{"compound": "the reaction Ru(chd)(CO)3* → Ru(CO)3* + chd* on Ru(10-15) precovered with 11.8 H per nm²", "system": "1.69 nm² cell, chd: 1,3-cyclohexadiene", "method": "harmonic transition-state theory on r²SCAN+rVV10//rev-vdW-DF2", "remark": "the same calculation in rev-vdW-DF2 missed its lab check on clean surfaces' barriers; DFT didn't follow the whole path; may be too fast, as any rise to the separated fragments isn't counted", "log10 of the reactive sticking probability at 300 °C, assuming no blocking by the layer": 0.0}
{"compound": "Ru atom dissolved interstitially in amorphous WO₃", "system": "defect charge 0, energetically preferred site of each cell, arithmetic mean over cells", "method": "HSE06 on r²SCAN geometries", "remark": "not checked against measurements; a learned potential made the glass; charge or spin leaves the guest in some cells; the glass settled further in some cells", "dissolution energy with respect to a free Ru atom [eV]": -3.63}
{"compound": "a-SiOCN containing 11 at.% H (Si₄₀O₄₀N₁₈C₁₀H₁₄ cell)", "system": "reaction Si-C + HBr → Si-Br + H-C of one molecule with one Si-C bond, at one 1.98 Å Si–C bond chosen for both a low-energy transition state and a low-energy product, with the attacked Si bonded to 2 O, 1 N and 1 C and the leaving C bonded to 2 H and 2 Si at 97°, 109° and 140° to the bond", "method": "r²SCAN on r²SCAN+rVV10 geometries", "remark": "not checked against measurements; the glass is a bond-switching model", "initial-state energy (molecule next to the bond) referenced to the free gas and the bare glass [eV]": -0.28}
{"compound": "Ag in place of one Si atom 2.1 Å below the Sc-terminated ScSi(010) surface", "system": "axes c < a < b", "method": "rev-vdW-DF2", "Δz of Ag from the topmost clean-surface atoms (positive outward) [angstrom]": -2.03, "deviation of the silver atom from the regular lattice position [angstrom]": 0.05, "closest silver–silicon contact distance [angstrom]": 2.56, "closest silver–scandium contact distance [angstrom]": 2.80, "Bader effective charge of Ag [e]": -1.44, "maximum relaxation distance of any host atom [angstrom]": 0.13}
{"compound": "amorphous In-Ga-Zn-O (In:Ga:Zn = 2:1:1)", "system": "H atom (neighbours Ga at 1.70 Å (which has 4 O), In at 2.04 Å (2 O); nearest O at 2.54 and 2.68 Å) at an O vacancy holding one H (charge 0; as H on metal; the missing O was bonded to 1 In, 1 Ga and 1 Zn; nearest metals Ga at 1.7 Å, Zn at 1.9 Å, In at 2.5 Å, In at 3.7 Å and In at 3.9 Å)", "method": "HSE06 on r²SCAN geometries", "remark": "not checked against measurements; a learned potential made the glass; it may ionize in a larger cell; this form is never the stable one in HSE06", "¹H a_iso [MHz]": 72, "smallest-magnitude principal value of the ¹H hyperfine tensor [MHz]": 66.0, "¹H A-tensor principal value (middle by absolute value) [MHz]": 68.1, "largest-magnitude principal value of the ¹H hyperfine tensor [MHz]": 82.0}
{"compound": "α-cristobalite SiO₂(101) with a single-silanol density of 4.9 nm⁻²", "system": "band of the O-H stretch of weakly hydrogen-bonded OH bonded to Si (the higher in wavenumber of 2 such; 2 modes per cell) at the reacting site before the step O-H* + Hf(NEt2)4 → O-Hf(NEt2)3* + HNEt2, cell area 1.6 nm²", "method": "PBEsol", "remark": "not checked against measurements", "IR intensity per cell with the field normal to the surface [km/mol]": 3.4}
{"compound": "gas-phase reaction Ru(C2H5)Cp(CO)2 + Si(NH2)4 → Ru(C2H5)(NH2)(CO)2 + Si(NH2)3(cyclo[CHCHCHCHCH])", "system": "second reactant: a molecular model of an amino group; surface modeled: silicon nitride", "method": "r²SCAN-D4//ωB97X-D3(BJ)", "remark": "not checked against measurements; another of the model's groups binds in the highest saddle, which may lie too low", "H(TS) − ΣH(isolated starting reactants) at 298 K for step 1 of 2 on the singlet path [kJ mol⁻¹]": 97.8}
{"compound": "amorphous InZnO_x (In/Zn = 1/2)", "system": "O atom (bonded to 3 In and 1 Zn at 1.98 to 2.18 Å), pristine structure from quench run 3", "method": "LAK on r²SCAN geometries", "remark": "such values missed their lab check; a learned potential made the glass", "¹⁷O C_Q [MHz]": -1.78}
{"compound": "bare TaC(100)", "system": "etch step HF(g) → F (on 1 Ta) + H (on 1 C) (HF breaking its H-F bond), 1.29 nm² cell", "method": "r²SCAN+rVV10", "r(F-H) at the TS, bond broken [angstrom]": 1.12, "lower bound on the imaginary frequency of the transition state [cm⁻¹]": 725}
{"compound": "amorphous InGaO_x (In/Ga = 1/2)", "system": "Ga atom (bonded to 5 O at 1.85 to 2.10 Å), pristine structure from quench run 7", "method": "r²SCAN with semicore states", "remark": "such values missed their lab check; a learned potential made the glass", "⁷¹Ga quadrupole coupling C_Q (eQV_zz/h) [MHz]": -31.2}
{"compound": "argutite (GeO₂)", "system": "Os-for-Ge substitution, M_tot = 2 μ_B at q = 0, M_tot = 1 μ_B at q = -1", "method": "HISS", "remark": "such barriers missed their lab check, and real ones can be far lower", "height of the crossing point above the initial-state minimum in the configuration coordinate diagram, electron capture at q = 0 [eV]": 0.00, "activation barrier for capture of an electron at charge 0, Marcus model [eV]": 0.00}
{"compound": "gas-phase reaction Ir(C₂H₄)(acac) + CH₃OH → IrH(C₂H₄)(CH₃O)(acac)", "system": "acac: acetylacetonate", "method": "ωB97X-D3(BJ)", "molar reaction entropy ΔrS at T = 298 K and p = 1 bar [J/(mol K)]": -173.1, "zero-point vibrational energy contribution to the heat of reaction [kJ mol⁻¹]": 2.3}
{"compound": "Ti₂AlC", "space_group": "P6₃/mmc", "system": "Sb-for-Al substitution", "method": "optB86b-vdW on r²SCAN geometries", "remark": "not checked against measurements", "dissolution energy of Sb with elemental bulk Sb and Al as reference states [eV]": -0.84}
{"compound": "ferroelectric orthorhombic (Pca2_1) ZrO₂ with 1.56% uncompensated oxygen vacancies (per O site)", "system": "(001)-oriented film under 0% in-plane biaxial strain, Zr₃₂O₆₃ cell, homogeneous switching through the tetragonal structure", "method": "LDA", "remark": "the same calculation in r2SCAN+rVV10 missed its lab check; real films switch at far lower fields", "Ec,int from the path's maximum slope, forward direction [MV/cm]": 11.2, "intrinsic Ec from the steepest slope of the path (backward) [MV/cm]": 10.9}
{"compound": "amorphous InZnO_x (In/Zn = 1/3)", "system": "Zn atom (with a share of the trapped electrons; neighbours O at 2.01, 2.02 and 2.04 Å; nearest metal Zn at 2.45 Å; 3.51 Å from the defect) at interstitial H (charge -1; as a hydroxyl; nearest metals Zn at 2.5 Å, Zn at 2.6 Å, Zn at 2.7 Å, Zn at 2.7 Å and Zn at 2.8 Å)", "method": "HSE06 ΔSCF on r²SCAN geometries", "remark": "not checked against measurements; a learned potential made the glass; it may ionize in a larger cell; metals trap two of the electrons, and in HSE06 such forms are almost never as stable as charge +1; includes a lasting rearrangement of the glass; without the cell's charged background, about 0.2 eV higher per unit of positive charge", "Zn 2p XPS binding energy shift vs. the mean over Zn atoms in the defect-free film [eV]": 0.16}
{"compound": "amorphous In-Ga-Zn-O (In:Ga:Zn = 3:2:1)", "system": "In atom (with a share of the trapped electrons; neighbours O at 2.06, 2.20, 2.25, 2.26 and 2.42 Å; nearest metal In at 2.93 Å; 3.33 Å from the defect) at an O vacancy holding one H (charge -1; as H on metal; the missing O was bonded to 2 In and 1 Ga; nearest metals Ga at 1.9 Å, In at 2.3 Å, In at 2.3 Å, In at 3.3 Å and In at 3.5 Å)", "method": "r²SCAN ΔSCF", "remark": "not checked against measurements; a learned potential made the glass; it may ionize in a larger cell; metals trap two of the electrons, and in HSE06 such forms are almost never as stable as charge +1; without the cell's charged background, about 0.2 eV higher per unit of positive charge", "In 3d XPS binding energy shift vs. the mean over In atoms in the defect-free film [eV]": -0.29}
{"compound": "Ge₄Se₃S", "space_group": "P1̄", "system": "Pt in an interstitial position, ordered alloy", "method": "DD-RSH-CAM", "shortest Pt–S bond length, q = +2 [angstrom]": 2.37, "shortest Pt–S bond length, q = 0 [angstrom]": 2.29}
{"compound": "gaseous In(allyl)Me2", "system": "name: (allyl)dimethylindium", "method": "binary-encounter-Bethe (BEB) theory on G0W0 levels//ωB97X-D3(BJ)", "remark": "not checked against measurements", "10 eV total electron ionisation (EI) cross-section [Å²]": 0.498, "12 eV total electron ionisation (EI) cross-section [Å²]": 1.40, "15 eV total electron ionisation (EI) cross-section [Å²]": 3.53, "20 eV total electron ionisation (EI) cross-section [Å²]": 7.87, "30 eV total electron ionisation (EI) cross-section [Å²]": 14.0, "50 eV total electron ionisation (EI) cross-section [Å²]": 18.8}
{"compound": "Ti substituting for Sc at the coincidence interface of Al3Sc(111) with N-terminated wurtzite AlN(000-1)", "system": "substituting on the most compressed Sc site, one solute atom per 1.16 nm², matched at 4:13 surface cells, rotated by 13.9°, AlN strained by 3.2% and 3.2%", "method": "r²SCAN", "remark": "not checked against measurements; an idealized interface, with no sites tried inside the AlN", "solute segregation energy, referenced to a substitutional site in bulk Al₃Sc (negative values favour segregation) [eV]": 0.06}
{"compound": "non-crystalline GeS₂", "system": "reaction S-S + HBr → S-Br + H-S of one molecule with one S-S bond, at one typical 2.06 Å bond, attacked S bonded to 1 S and 1 Ge, leaving S bonded to 1 S and 1 Ge at 94° to the bond", "method": "PBE0-D3(BJ) on r²SCAN+rVV10 geometries", "remark": "barely checked against measurements; a learned potential made the glass; probably about 0.2 eV too low, to judge by coupled cluster on molecules", "relative TS energy ΔETS (w.r.t. the gas-phase reactant and guest-free glass) [eV]": 1.38, "ΔE‡ relative to the molecule's lowest minimum beside the bond [eV]": 1.82}
{"compound": "hydroxylated m-HfO₂(1̄11) with terminal and bridging OH coverages of 2.3 and 2.3 nm⁻²", "system": "C atom (in C2H6ClSi; bonded to 3 H and Si; one of 2 alike) of reacted SiMe2Cl2 (split into C2H6ClSi (on Hf and O) and Cl (on Hf)), adsorbed at a surface density of 0.76 × 10¹⁴ per cm²", "method": "PBEsol ΔSCF on r²SCAN+rVV10 geometries", "remark": "not checked against measurements; other products may be lower", "core-level C 1s binding-energy shift (relative to C bonded to 3 H and Si in gaseous SiMe2Cl2) [eV]": -1.34}
{"compound": "Ga vacancy near the Al₂O₃/Ga-terminated GaAs(001) interface", "system": "3.2 Å deep in GaAs, measured from interface 1 (upper cation-terminated (001) face of GaAs against Al₂O₃), 4 As neighbours", "method": "HSE06", "remark": "one site in one model; includes a wider rearrangement of the stack; the defect moves or rebonds away from this site; not converged with the cell's size; this method missed its lab check", "(+3/+1) charge transition level above the VBM of GaAs [eV]": 0.23, "thermodynamic transition level (+3/+1), energy below the conduction band edge of GaAs [eV]": 1.02, "E(+3/+1) − EV, with EV of amorphous Al₂O₃ [eV]": 2.98, "E_CBM(a-Al₂O₃) − ε(+3/+1) [eV]": 2.46, "(+1/-3) charge transition level above the VBM of GaAs [eV]": 1.00, "thermodynamic transition level (+1/-3), energy below the conduction band edge of GaAs [eV]": 0.25}
{"compound": "surface reaction SiH₂Cl₂(a) → SiHCl₂(a) + H(a) on the Si termination of TaSi₂(101̄2) in the presence of 11.8 preadsorbed Si atoms per nm²", "system": "surface cell area 1.53 nm²", "method": "optB88-vdW//rev-vdW-DF2", "remark": "the same calculation in rev-vdW-DF2 missed its lab check on clean surfaces' barriers; it binds differently on the clean surface", "change in transition-state energy from the clean surface, with both energies relative to the gas [eV]": 0.91}
{"compound": "O vacancy near the Al₂O₃/cation-terminated In₀.₅Ga₀.₅As(001) interface", "system": "0.1 Å into the In₀.₅Ga₀.₅As from interface 1, its upper cation-terminated (001) face against Al₂O₃", "method": "HISS", "remark": "one site in one model; a metastable level in HSE06; the same calculation in HSE06 missed its lab check", "(+2/+1) charge transition level above the VBM of In₀.₅Ga₀.₅As [eV]": 0.02}
{"compound": "gas-phase dissociative electron attachment e⁻ + Sc(NMe2)3 → Sc(NMe2)2 + NMe2⁻", "method": "B2GP-PLYP-D3(BJ)//ωB97X-D3(BJ)", "remark": "not checked against measurements", "thermochemical threshold at 0 K [eV]": 3.32}
{"compound": "the reaction SiICH2CHCH2* → SiCH2CHCH2* + I* on Co/Si-terminated CoSi2(110)", "method": "harmonic transition-state theory on optB88-vdW//rev-vdW-DF2", "remark": "the same calculation in rev-vdW-DF2 missed its lab check on barriers; the surface itself rearranges", "log10 k_fwd (s⁻¹) at 200 °C": 6.0, "log10 k_fwd (s⁻¹) at 300 °C": 7.1, "log10 k_fwd (s⁻¹) at 400 °C": 7.9}
{"compound": "amorphous Si3N4 with 4.3 NH2 and 4.3 NH per nm²", "system": "band of the symmetric N-H stretch of hydrogen-bonded NH2 bonded to Si (one mode per cell) at the reacting site after the step N-H* + HfCl4 → N-HfCl3* + HCl, 1.2 nm² cell", "method": "r²SCAN+rVV10", "remark": "one small patch, and a learned potential made the glass; the product may have lower forms", "bond length averaged over the stretching bonds [angstrom]": 1.010, "longitudinal Cartesian force constant between the bonded atoms [eV/Å²]": 41.6, "H-bond length d(H···Cl) [angstrom]": 2.31}
{"compound": "Ta4N3", "space_group": "I4/mmm", "system": "Ti migration by the interstitial mechanism, vacancy-ordered rock-salt structure", "method": "RPBE on r²SCAN geometries", "remark": "not checked against measurements", "migration barrier within the (001) plane [eV]": 2.36, "3D migration barrier [eV]": 2.51, "transition-state solution energy of Ti, highest saddle, vs. elemental bulk Ti [eV]": 8.99}
{"compound": "bare WC(0001), ending in W", "system": "ordered monolayer of the carboxylic acid C13H26O2 (R-COOH → RCOO* + ½ H2, R = dodecyl), packing density 3.9 molecules/nm², 2 per supercell", "method": "rev-vdW-DF2", "remark": "this kind of calculation missed its lab check; such changes were mostly too negative; a carboxylate has bent over, and binds through its carbon too", "ΔΦ [eV]": -1.36}
{"compound": "monoclinic ZrO₂", "system": "Fe in an interstitial position, defect conc. 1E20/cm3, q = +3, 3 unpaired e⁻, excl. free-carrier scattering", "method": "HSE06 (partly with r²SCAN force constants) + T-matrix and Boltzmann transport", "remark": "the same calculation in r2SCAN missed its lab check on dopants that give free carriers; the defect's scattering is probably a little low; leaves out scattering by the defect's spin or reorientation; the host's anharmonic force constants fit less well than usual", "mean inverse phonon lifetime at 1.5 THz from defect-induced force-constant changes alone [ns⁻¹]": 4.5, "mean inverse phonon lifetime at 2 THz from defect-induced force-constant changes alone [ns⁻¹]": 13, "mean inverse phonon lifetime at 3 THz from defect-induced force-constant changes alone [ns⁻¹]": 52, "mean inverse phonon lifetime at 4 THz from defect-induced force-constant changes alone [ns⁻¹]": 120, "mean inverse phonon lifetime at 6 THz from defect-induced force-constant changes alone [ns⁻¹]": 170, "mean inverse phonon lifetime at 8 THz from defect-induced force-constant changes alone [ns⁻¹]": 180}
{"compound": "amorphous In-Ga-Zn-O (In:Ga:Zn = 5:1:3)", "system": "O atom (neighbours In at 2.05 Å (which has 5 O), Zn at 2.05 Å (4 O), Zn at 2.06 Å (4 O), In at 2.16 Å (5 O); 2.5 Å from the defect) at an O vacancy (charge +2; the missing O was bonded to 2 In and 2 Zn; nearest metals In at 2.3 Å, In at 2.5 Å, Zn at 2.5 Å, Zn at 2.7 Å and Zn at 2.8 Å), spectrum broadened by 1 eV, photon energies calibrated using the experimental ZnO peak", "method": "r²SCAN with a full core hole", "remark": "not checked against measurements; a learned potential made the glass; includes a lasting rearrangement of the glass", "absolute height of the 1st of 3 peaks in the oxygen K-edge absorption spectrum [Mb]": 1.01, "absolute height of the 2nd of 3 peaks in the oxygen K-edge absorption spectrum [Mb]": 1.10, "O K-edge absorption cross section at the 3rd of 3 peaks [Mb]": 0.65}
{"compound": "bare Mo(110)", "system": "band of the antisymmetric W-F stretch of F bonded to Mo and W (2 modes per cell) at the reacting site after the step WF5* → WF4* + F* (earlier: WF6 dissociates at its bond to F), 1.1 nm² cell", "method": "r²SCAN+rVV10", "remark": "other bonds also changed, which the equation doesn't show; the product may have lower forms", "bond length averaged over the stretching bonds [angstrom]": 1.968, "longitudinal Cartesian force constant between the bonded atoms [eV/Å²]": 13.9}